r2SCAN+rVV10 run on NiS (11-20) grown on rhombohedral CuAlO2 (01-12) (remark: this method failed a lab check: work of separation) finished: ideal work of separation = 0.628 J m⁻²
r2SCAN+rVV10 with HSE06 band edges run on ZnSe (110)/SnO (001) heterointerface finished: Ev(ZnSe) - Ev(SnO) = -0.979 eV, Ec(ZnSe) - Ec(SnO) = 1.12 eV
r2SCAN with HSE06 band edges run on Hf3Ge2 on a Si (111) substrate finished: Schottky barrier to the conduction band = 0.168 eV, Schottky barrier to the valence band = 0.951 eV
r2SCAN+rVV10 run on Pnma CaTiO3(010) on I4/mmm BaO2(001) finished: ideal work of separation = 1.54 J m⁻², minimum interfacial distance = 2.04 Å, interfacial dipole energy = 1.25 eV
r2SCAN run on Cu2Mg11S12 (space group P-3m1) finished: density = 2.98 g cm⁻³, E_compound − E_competing phases = 39 meV atom⁻¹, cohesion energy = 3.95 eV atom⁻¹
r2SCAN run on AcCoSi (space group P2_13) finished: mass of Cu taken up in step 1 relative to initial sample mass = 20.2 %
r2SCAN+rVV10 with HSE06 band edges run on Fm-3m RbF(100) on Pa-3 PtP2(100) finished: Ev(RbF) - Ev(PtP2) = -1.78 eV, Ec(RbF) - Ec(PtP2) = 4.21 eV
HSE06 + SOC run on GaAs0.9375P0.0625/In0.4375Ga0.5625As on GaAs(001) finished: Ec(In0.4375Ga0.5625As) - Ec(GaAs0.9375P0.0625) = -0.388 eV, Ev(GaAs0.9375P0.0625) - Ev(In0.4375Ga0.5625As) = -0.182 eV, calculated band gap of GaAs0.9375P0.0625 = 1.35 eV, calculated band gap of In0.4375Ga0.5625As = 0.784 eV
r2SCAN+rVV10 run on ZnGeP2 (110) grown on CuGaSe2 (110) finished: ideal work of separation = 1.57 J m⁻², minimum interfacial distance = 2.22 Å, interfacial dipole energy = 0.142 eV
HSE06 + SOC run on junction between Ga0.8125Al0.1875N and In0.125Al0.8125Ga0.0625N, (0001) orientation, at the in-plane lattice constant of Ga0.8125Al0.1875N (remark: this method failed a lab check: barrier for holes) finished: Ev(Al0.1875Ga0.8125N) - Ev(In0.125Al0.8125Ga0.0625N) = 0.315 eV
r2SCAN+rVV10 with HSE06 band edges run on Pr2O2Te (103) contacted by Pt (110) (remark: this method failed a lab check: a barrier's change between two metals on one substrate; 4f levels left out) finished: Schottky barrier to the conduction band = 1.48 eV, Schottky barrier to the valence band = 0.772 eV
dielectric-dependent PBE0 run on interface between Nb2O5 and GaN (remark: a learned potential made the glass) finished: calculated electronic band gap of the insulating layer = 5.27 eV
r2SCAN+rVV10 run on P63mc GaN(10-10) on Cmcm CaPtO3(001) finished: minimum interfacial distance = 1.87 Å
r2SCAN+rVV10 run on LaTaO4 (100) grown on SrTiO3 (110) finished: ideal work of separation = 1.25 J m⁻², minimum interfacial distance = 2.38 Å, interfacial dipole energy = -0.308 eV
r2SCAN+rVV10 run on Pt2Si (112) grown on PdCoO2 (01-12) finished: ideal work of separation = 1.90 J m⁻², minimum interfacial distance = 1.73 Å, work function difference (Pt2Si minus PdCoO2) = 0.287 eV
r2SCAN run on PbHg3CdZn4Sn3O16 (space group P2) finished: magnetic moment per atom = 0.0 μB/atom
r2SCAN run on CrB-type ScSi finished: ΔHf = -0.9 eV atom⁻¹
r2SCAN+rVV10 run on Ta5N6 (0001) grown on SrSb2O6 (11-20), coincidence cell 3 finished: minimum interfacial distance = 1.82 Å, interfacial dipole energy = -2.05 eV
r2SCAN run on WC (space group R3m), partner: Ni(001), face: (0 0 1) finished: adhesion work on the Ni(001) surface (r2SCAN meta-GGA) = 5.12 J m⁻², r2SCAN wetting ratio with Ni(001) = 1.00
r2SCAN+rVV10 run on Ti-ended Ti2AlN (0001) (211 MAX type) with a Li (110) overlayer finished: ideal work of separation = 2.21 J m⁻², adhesion energy Wad (capped at twice the metal's surface energy) = 1.10 J m⁻², contact angle = 0 °, interfacial distance = 2.57 Å
r2SCAN run on sodium in copper finished: rate of change of γSF with solute content = -2.79 mJ/m² per at.%, stacking fault energy of the pure metal = 51.1 mJ/m², lattice volume expansion per solute atom = 7.10 Å^3
r2SCAN+rVV10 with HSE06 band edges run on Fm-3m BaS(100) on I4/mmm SrO2(001) finished: Ev(BaS) - Ev(SrO2) = 1.06 eV, Ec(BaS) - Ec(SrO2) = -0.578 eV
r2SCAN run on Ta3CN2 (space group P-62m), partner: Cu(111), face: (0 0 1) finished: adhesion work on the Cu(111) surface (r2SCAN meta-GGA) = 4.02 J m⁻², r2SCAN wetting ratio with Cu(111) = 1.28
r2SCAN+rVV10 with HSE06 band edges run on BaF2 (110)/GaS (0001) heterointerface finished: Ev(BaF2) - Ev(GaS) = -2.29 eV, Ec(BaF2) - Ec(GaS) = 4.26 eV